DFT results

Compound; Symmetry; Functional; Formation energy from the elements [eV per atom]
tetragonal HgBi₂; I4/mmm, no. 139; r²SCAN+rVV10; 0.14